Simulation summary

Fe_3 on Mo(110)-(2×1)-O (0.5 ML, threefold hollow sites), putative global minimum, including any reaction with the surface / RPBE (remark: the same calculation in r2SCAN+rVV10 missed its lab check; it reacts with the surface, and a lower structure may well be missing; its magnetic state differs between methods) / binding energy per atom against isolated adatoms (positive if bound) 0.60 eV / energy per atom relative to the bulk metal 0.89 eV / binding energy per atom against free atoms (positive if bound) 3.38 eV
5-atom Pd cluster on bare distorted cubic TaN(100), lowest-energy structure found, unreacted with the surface / GGA-PBEsol (remark: the same calculation in r2SCAN+rVV10 missed its lab check; rests on an intact structure that is metastable against reacting with the surface; a soft, vacancy-free slab, unlike the real crystal) / binding energy per atom against isolated adatoms (positive if bound) 0.53 eV / energy to detach one atom as an isolated adatom 0.70 eV / energy per atom relative to the bulk metal 0.56 eV / binding energy per atom against free atoms (positive if bound) 3.88 eV / energy to split into adsorbed clusters of 3 and 2 atoms 1.08 eV
Ni_6/m-HfO2(-111) with 2.3 terminal OH/nm² and 2.3 bridging OH/nm², lowest-energy structure found, unreacted with the surface / r2SCAN+rVV10 (remark: this method missed its lab check) / binding energy per atom against isolated adatoms (positive if bound) 0.50 eV / energy to detach one atom as an isolated adatom 0.96 eV / energy per atom relative to the bulk metal 1.59 eV / binding energy per atom against free atoms (positive if bound) 3.25 eV / energy to split into adsorbed clusters of 4 and 2 atoms 1.51 eV
a 4-atom In cluster on monolayer MoSe2, lowest form found, unreacted with the surface / GGA-PBEsol (remark: the same calculation in r2SCAN+rVV10 missed its lab check) / binding energy per atom against isolated adatoms (positive if bound) 0.61 eV / energy to detach one atom as an isolated adatom 1.31 eV / binding energy per atom against free atoms (positive if bound) 1.82 eV / energy to split into adsorbed clusters of 2 and 2 atoms 1.70 eV
Zn_5 on bare Ge(100)-p(2×2) featuring buckled surface dimers, no passivation, lowest-energy structure found, unreacted with the surface / rev-vdW-DF2 (remark: the same calculation in r2SCAN+rVV10 missed its lab check) / binding energy per atom against isolated adatoms (positive if bound) 0.14 eV / energy per atom relative to the bulk metal 0.10 eV / binding energy per atom against free atoms (positive if bound) 1.00 eV / energy to split into adsorbed clusters of 3 and 2 atoms 0.34 eV
2-atom Co cluster on α-SiO2(101) (cristobalite) with a surface Cl density of 4.9 nm⁻², lowest-energy structure found, unreacted with the surface / HSE06+D3(BJ)//r2SCAN+rVV10 (remark: the same calculation in r2SCAN+rVV10 missed its lab check; an atom lies within the surface; includes the cost of raising sunken adatoms to the surface; rests on an intact structure that is metastable against reacting with the surface; the flat form may be barely stable, or a saddle) / binding energy per atom against isolated adatoms (positive if bound) 0.91 eV / energy to detach one atom as an isolated adatom 1.82 eV
a 5-atom Bi cluster on bare CoSi2(111), ending in a Si-Co-Si trilayer, lowest form found, unreacted with the surface / r2SCAN+rVV10 (remark: this method missed its lab check; a larger cell may hold a lower, longer shape) / binding energy per atom against isolated adatoms (positive if bound) -0.45 eV / energy to detach one atom as an isolated adatom -0.91 eV / binding energy per atom against free atoms (positive if bound) 3.35 eV / energy to split into adsorbed clusters of 3 and 2 atoms -0.82 eV
Nb6 cluster on Ag(111), lowest-energy structure found, unreacted with the surface / r2SCAN+rVV10 (remark: this method missed its lab check) / binding energy per atom against isolated adatoms (positive if bound) 2.29 eV / energy to detach one atom as an isolated adatom 2.72 eV / energy per atom relative to the bulk metal 1.91 eV / binding energy per atom against free atoms (positive if bound) 4.85 eV / energy to split into adsorbed clusters of 4 and 2 atoms 2.38 eV / energy to split into adsorbed clusters of 3 and 3 atoms 2.84 eV
a 6-atom Au cluster on Si(111), with one CH3 on each top Si atom, lowest form found, unreacted with the surface / r2SCAN+rVV10 (remark: this method missed its lab check; may include a change of the surface itself; an atom lies within the surface; includes the cost of raising sunken adatoms to the surface; the intact adatom is only metastable; rests on an intact structure that is metastable against reacting with the surface) / binding energy per atom against isolated adatoms (positive if bound) 1.67 eV
Mn_2/O-TiN(111) (full O layer on the next N sites), lowest-energy structure found, unreacted with the surface / GGA-PBEsol (remark: the same calculation in r2SCAN+rVV10 missed its lab check; an idealized termination) / binding energy per atom against isolated adatoms (positive if bound) -0.26 eV / energy to detach one atom as an isolated adatom -0.52 eV / binding energy per atom against free atoms (positive if bound) 2.76 eV
a 6-atom Ta cluster on β-Si3N4(10-10) with 4.5 NH2 and 4.5 NH per nm², lowest form found, unreacted with the surface / GGA-PBEsol (remark: the same calculation in r2SCAN+rVV10 missed its lab check; rests on an intact structure that is metastable against reacting with the surface; a cluster reacted with the surface in this method; the flat form isn't level) / binding energy per atom against isolated adatoms (positive if bound) 4.11 eV / energy per atom relative to the bulk metal 2.79 eV / binding energy per atom against free atoms (positive if bound) 6.14 eV / energy to split into adsorbed clusters of 3 and 3 atoms 5.54 eV
Zn_6 on clean RuAl(110), lowest-energy structure found, unreacted with the surface / RPBE (remark: the same calculation in r2SCAN+rVV10 missed its lab check; a larger cell may hold a lower, longer shape) / binding energy per atom against isolated adatoms (positive if bound) 0.10 eV / energy to detach one atom as an isolated adatom 0.20 eV / energy per atom relative to the bulk metal -0.53 eV / binding energy per atom against free atoms (positive if bound) 1.27 eV / energy to split into adsorbed clusters of 4 and 2 atoms 0.29 eV / energy to split into adsorbed clusters of 3 and 3 atoms -0.20 eV